transition-state theory with Eckart tunneling on PBE0-D3(BJ)//ωB97X-D3(BJ) predicts that the gas-phase abstraction Si(CH3)3(N(CH3)2) + CH3 → Si(CH3)3(N(CH2)(CH3)) + CH4 has a base-10 logarithm of the limiting high-pressure rate constant k_∞ in cm³ molecule⁻¹ s⁻¹ at 100 °C of -14.9, a base-10 logarithm of the limiting high-pressure rate constant k_∞ in cm³ molecule⁻¹ s⁻¹ at 200 °C of -14.5, a base-10 logarithm of the limiting high-pressure rate constant k_∞ in cm³ molecule⁻¹ s⁻¹ at 300 °C of -14.2 and a base-10 logarithm of the limiting high-pressure rate constant k_∞ in cm³ molecule⁻¹ s⁻¹ at 400 °C of -13.9.
r2SCAN-D4/SMD//B3LYP-D4 gives Si–H bond cleavage by H2O in the Si(GeH3)2(SiH3)–H cluster model of SiGe in aqueous solution (model with 3 extra explicit waters, reacting associatively in pure water) (remark: this method missed its lab check) a Gibbs free energy of the reactant complex relative to the separated reactants at 25 °C of 20.4 kJ/mol, a ΔG(separated reactants → intermediate adduct) at 25 °C of 104.4 kJ/mol, a ΔG(separated reactants → TS2) at 25 °C (2 H transfers with Si–H bond breaking) of 118.5 kJ/mol and a free energy of the product complex with respect to the isolated reactants at 25 °C of -26.4 kJ/mol.
rev-vdW-DF2 gives the reaction WCl5* + AlH2* → WCl4* + AlH2Cl* on W(110) (remark: this method missed its lab check; the barrier may be far too high, as the path may not begin at the reactant's lowest pose; only an estimate, as no saddle converged) an activation barrier from reactants adsorbed at infinite separation of 0.67 eV.
rev-vdW-DF2 predicts that the reaction cyclo[C(C(CH)(CH2))CH(O)CHC(C)CHCH]* + O* → cyclo[C(C(C)(CH2))CH(O)CHC(C)CHCH]* + OH* on Ru(0001) has a d(C–H) at the transition state for the bond being cleaved of 1.47 Å, a H-O bond length in the transition state (forming bond) of 1.24 Å, an absolute value of the transition-state imaginary frequency, frozen slab of 1597 cm⁻¹, a Bader charge on the adsorbate in the transition state (net) of -2.37 e and a zero-point energy correction to the forward activation energy of -0.13 eV.
r2SCAN-D4//ωB97X-D3(BJ) gives the gas-phase ion-pair formation e⁻ + GeMe2I → GeMeI⁺ + CH3⁻ + e⁻ (remark: not checked against measurements) a thermochemical threshold at 0 K of 10.13 eV.
r2SCAN gives Fe on In's site in bixbyite In2O3 (Ia-3) (on the In site with 6 O neighbours at a mean 2.19 Å, net spin 4 μB at charge +1 and 5 μB at charge 0) (remark: from an extrapolated curve; such barriers missed their lab check, and real ones can be far lower) a Marcus activation energy for electron capture by the defect in charge state +1 of 0.00 eV.
ωB97M-V/SMD//B3LYP-D4 gives the first transition state in the aqueous cleavage of the Si-O bond of Si(OH)-O at a bridgehead of the cage Si(OSiH2O)3SiH (a cluster model of SiO2) by acid hydrolysis with H3O⁺ (3 further explicit waters, etchant at 1 mol/L, associative path; at this point: Si-O forms and H transfer) a Si-O Wiberg bond order (bond to the leaving group) of 0.58, an intrinsic atomic orbital partial charge on the central silicon atom of 1.89 e, an IAO charge on the leaving O of -0.99 e and a Wiberg index for the partially formed Si-O bond of 0.27.
rev-vdW-DF2 gives Ni(111) with adsorbed CH3NHCH2CH (remark: this method missed its lab check) a formation energy referenced to gas-phase CH4, NH3 and H2 of 2.20 eV.
LAK on r2SCAN geometries gives an O atom (bonded to 1 In and 2 Zn; 2.93 Å from the defect) at interstitial H (charge -1; as H on metal; nearest metals Zn at 1.7 Å, Zn at 1.8 Å, Zn at 3.5 Å, Ga at 3.6 Å and In at 3.7 Å) in low-density amorphous InGaZnO4 (5.24 g/cm³) (remark: such values missed their lab check; a learned potential made the glass; usually not the lowest form at this charge; includes a lasting rearrangement of the glass) a ¹⁷O C_Q of 3.10 MHz.
transition-state theory on r2SCAN+rVV10 predicts that the reaction O-Hf(C5H5)(NMe2)(OH)* + H2O → O-Hf(C5H5)(OH)2* + HNMe2 (co-reactant's ligand exchange; following O-H* + HfCp(NMe2)3 → O-Hf(C5H5)(NMe2)2* + HNMe2 and then O-Hf(C5H5)(NMe2)2* + H2O → O-Hf(C5H5)(NMe2)(OH)* + HNMe2; the grafted Hf is bonded to one O of the surface) on α-cristobalite SiO2(101) with 4.9 single Si-OH groups per nm² (1.63 nm² surface cell) (remark: this method missed its lab check on barriers) has a common logarithm of the barrier-crossing frequency per free site, in s⁻¹, from the gas at 1 Torr and 300 °C of 4.7, a common logarithm of the barrier-crossing frequency per free site, in s⁻¹, from the gas at 1 Torr and 400 °C of 4.1, a log10 k (s⁻¹) for barrier crossing from the adsorbed state, 100 °C of 8.8, a log10 k (s⁻¹) for barrier crossing from the adsorbed state, 200 °C of 9.3, a log10 k (s⁻¹) for barrier crossing from the adsorbed state, 300 °C of 9.7 and a log10 k (s⁻¹) for barrier crossing from the adsorbed state, 400 °C of 9.9.
DD-RSH-CAM predicts that the Se(O) defect in B-tantalum pentoxide (Wyckoff position 8f, coordinated by 2 Ta at 1.92 Å on average) (remark: a further charge may be stable) has a highest thermodynamically stable charge state of 6 e and a lowest thermodynamically stable charge state of 0.00 e.
optB88-vdW//r2SCAN+rVV10 gives Co(CO)3(NO) adsorbed on bare copper(111) (0.88 nm² supercell) (remark: not checked against measurements) a non-dissociative adsorption energy (negative if bound) of -0.53 eV.
r2SCAN gives copper diffusing by the vacancy mechanism in titanium carbide (Fm-3m) (substituting for C, as a complex with a vacant C site) (remark: not checked against measurements) an E_b(solute–vacancy), with E_b > 0 for attraction of 0.10 eV.
r2SCAN-D4/SMD//B3LYP-D4 gives the Si–N bond-breaking reaction between H2SO4 and Si(NH2)3-NHSiH3 (silicon nitride in the cluster approximation) under aqueous conditions (3 additional explicit water molecules, 1 M preassociated etchant, associative pathway) (remark: this method missed its lab check; the change with temperature is unreliable; probably overstates the barrier, as another protonated group would leave first; ωB97M-V's Si-N barriers are far below those from measured etch rates) a base-10 logarithm of the per-bond Eyring rate in s⁻¹ at 80 °C and a pre-associated etchant concentration of 1 mol L⁻¹ of 4.6 and a base-10 logarithm of the per-bond Eyring rate in s⁻¹ at 160 °C and a pre-associated etchant concentration of 1 mol L⁻¹ of 6.1.
r2SCAN+rVV10 gives one Sc atom on free-standing monolayer 1H-WSe2 with one Se vacancy in the upper face (remark: not checked against measurements) a permeation barrier through the sheet from the upper side, relative to the adsorption site where the atom lands of 4.34 eV and an E_a for penetration of the sheet from below, from the landing site of 1.52 eV.
RPBE//rev-vdW-DF2 predicts that a layer of H adatoms on the Ni-terminated (100) face of delta-phase Ni2Si (axes b < a < c) (surface cell area 1.05 nm²) (remark: not checked against measurements) has a mean reaction energy per adsorbate for forming the adlayer from H2(g), at 1.0 nm⁻² of -0.18 eV, a mean reaction energy per adsorbate for forming the adlayer from H2(g), at 3.8 nm⁻² of -0.21 eV, a mean reaction energy per adsorbate for forming the adlayer from H2(g), at 7.6 nm⁻² of -0.13 eV, a mean reaction energy per adsorbate for forming the adlayer from H2(g), at 11.5 nm⁻² of -0.10 eV and a mean reaction energy per adsorbate for forming the adlayer from H2(g), at 13.4 nm⁻² of -0.05 eV.
r2SCAN+rVV10 gives the etch step (*Ge)GeH3 + H(g) → *Ge• + GeH4(g) (H• breaking the last Ge-Ge back bond; once the site has reacted with 2 H2) on Si0.5Ge0.5(100)-(2×1), with one H on each dimer atom (1.22 nm² cell) (remark: not checked against measurements; its electronic state is in doubt; one random arrangement of the alloy) a ΔE from separated reactants to adsorbed products, prior to desorption of -1.66 eV and a desorption energy (E_des) of the gas-phase product of 0.24 eV.
LDA on r2SCAN+rVV10 geometries predicts that an unsupported (001) thin film of brookite-phase TiO2 with 5 cation layers (bare slab, Miller indices for a 9.2 × 5.4 × 5.1 Å cell) (remark: not checked against measurements) has a surface energy γ (mean of both faces) of 1.33 J m⁻² and an absolute difference in E_vac between the top and bottom surfaces of 0.00 eV.
RPBE gives a regular Si-N bond near the interface of Si3N4 on the polar faces of GaN (1.1 Å into the amorphous Si3N4 from interface 2, the N face, (000-1), of GaN against Si3N4, total charge 0, reaction: Si-N + H2 → Si-H + H-N) (remark: one path at one site in one model; the bonds that change differ from those named; not checked against measurements) an initial-state energy relative to the isolated neutral site and gas-phase H2 of 0.51 eV, a transition-state energy relative to the isolated neutral site and gas-phase H2 of 3.05 eV and a relative energy of the final state (zero: separated neutral site and H2 gas molecule) of 0.93 eV.
HSE06 ΔSCF predicts that an Al atom (bonded to 3 O at 1.84 to 1.86 Å and 1 Zr at 3.18 Å; 1.6 Å from the defect's centre; 0.2 Å into the amorphous ZrO2 from the interface) at an O vacancy (charge 0; 1.7 Å into the amorphous ZrO2 from the interface) in a stack of amorphous ZrO2 on amorphous Al2O3 (remark: atoms' shifts narrowly missed their lab check; one small model of the interface; the frozen core made Al's shifts 12% off in test molecules; includes this model's interface dipole) has an Al 2p binding energy shift relative to the average inside the defect-free amorphous Al2O3 of -0.66 eV.
r2SCAN with HSE06 band edges gives the Sb(C) defect in 4H-silicon carbide (substitutional 2b site bonded to 4 Si, mean bond length at the site 1.88 Å, chemical-potential limit that minimises the formation energy, μ_Sb − μ_Sb(elemental) = 0 eV, μ_C − μ_C(elemental) = -0.59 eV) (remark: not converged with the cell's size; the defect may not keep this charge in a larger cell; not checked against measurements) an E_f(q = +2, E_F = E_VBM) of 5.20 eV.
harmonic transition-state theory on optB88-vdW//rev-vdW-DF2 predicts that the reaction Rh(C2H4)2(acac)* → Rh(CH3C(O)CHC(CH2)O)(C2H4)2* + H* on Rh(111) precovered with 23.5 B per nm² (1.57 nm² cell, acac: acetylacetonate) (remark: the same calculation in rev-vdW-DF2 missed its lab check on clean surfaces' barriers; the layer has a lower arrangement that the search missed; the search may have missed a lower arrangement of the layer) has a log10 of the reactive sticking coefficient at 300 °C of -0.2.
r2SCAN with HSE06 band edges + a polaron self-interaction correction predicts that the Hf(Ga) defect in GaAl7N8 (Cm) (ordered alloy, under the most favorable growth conditions for the defect, Δμ_Hf = -2.63 eV and Δμ_Ga = 0 eV relative to the elemental phases) (remark: not checked against measurements) has an E_f(q = 0, E_F = E_VBM) of 3.12 eV.
r2SCAN+rVV10 predicts that the reaction Si-N + HCl → Si-Cl + H-N of one molecule with one Si-N bond in amorphous SiOCN with 11 at.% H (Si40O40N18C10H14 model) (at one 1.69 Å bond picked for a low transition state, with the attacked Si bonded to 2 O and 2 N, and the leaving N to 1 H and 2 Si at angles of 117° and 135° to the bond, with the molecule beside it, before it reacts) (remark: the glass is a bond-switching model) has a distance between the attacked Si and the leaving N of 1.69 Å, a r(Si_attacked–Cl_molecule) of 3.98 Å, a Cl(molecule)–H(transferred) distance of 1.30 Å and a d(N_leaving–H_transferred) of 4.13 Å.
r2SCAN+rVV10 gives a surface N atom (bonded to 3 Al, and to Si of the adsorbate; 0.1 Å above the adsorbate-free surface's top heavy atom) beside reacted SiH(NMe2)3 (split into C4H13N2Si (on Al and N) and C2H6N (on Al)) on pristine AlN (10-10) facet (coverage 1.08 × 10¹⁴ cm⁻²) (remark: other products may be lower) a d_min(N–Al) of 1.92 Å, a largest bonded N–Al distance of 1.95 Å and a surface–adsorbate N–Si bond length of 1.75 Å.
B3LYP-D4/C-PCM gives the third intermediate in the aqueous cleavage of the Si-Ge bond of SiF3-GeH3 (a cluster model of SiGe) by OH⁻ (3 further explicit waters, etchant at 1 mol/L, associative path; at this point: with the bond broken and a new group on the center) a Si–Ge(leaving group) distance of 4.326 Å, a new Si–O bond length of 1.576 Å and an angle subtended at the central atom by the added group and the leaving group of 101 °.
r2SCAN+rVV10 predicts that Mo adatom on free-standing monolayer phosphorene (remark: the same atoms are lower as another defect; not checked against measurements) has a neutral-state formation energy with body-centred cubic molybdenum as the reference phase of 2.86 eV.
r2SCAN+rVV10 predicts that m-HfO2 (P21/c) with 50 cat.% Zr filling consecutive cation layers one by one along the polar phase's a axis (supercell of Hf16Zr16O64, σ_ij = 0 for all components) has an average transverse effective charge Z*_T of Zr of 5.27 e, an average transverse effective charge Z*_T of Hf of 5.18 e and an average transverse effective charge Z*_T of O of -2.61 e.
B2GP-PLYP-D3(BJ)//ωB97X-D3(BJ) gives dissociative electron ionisation of an isolated Ru(OH)4 molecule into Ru(OH)3⁺, neutral OH and 2 outgoing electrons (remark: not checked against measurements) a thermochemical threshold at 0 K of 11.31 eV.
detailed balance with unit sticking on optB88-vdW//rev-vdW-DF2 gives atomic I on the Si-terminated MoSi2(112) surface (tetragonal phase) (remark: the same calculation in rev-vdW-DF2 missed its lab check on binding energies) a log10 of the thermal desorption rate constant k_des in s⁻¹ at 200 °C of -14.7, a log10 of the thermal desorption rate constant k_des in s⁻¹ at 300 °C of -9.7 and a log10 of the thermal desorption rate constant k_des in s⁻¹ at 400 °C of -6.2.
r2SCAN+rVV10 gives GaN in the wurtzite structure ((0001) thin film under +1% biaxial strain) (remark: not checked against measurements) a lattice constant a of 3.209 Å and a unit-cell edge c of 5.149 Å.
dielectric-dependent range-separated hybrid r2SCAN predicts that N2 substituting for Te in freestanding monolayer 2H-MoTe2 (remark: a charge is only barely stable; such values missed their lab check) has a (+2/+1) charge transition level above the VBM of 0.01 eV, a (+2/+1) charge transition level below the CBM of 1.90 eV and a charge-state transition energy E(+2/+1) on the absolute vacuum scale of -5.39 eV.